First-principles data

A fluorine interstitial defect (F_i) in wurtzite GaN (in the q = +1 charge state) was studied in r2SCAN, where its Bader charge of Ga (one atom 3.4 Å from the defect's centre) equals 1.63 e and its Bader charge of N (one atom 4.3 Å from the defect's centre) equals -1.65 e.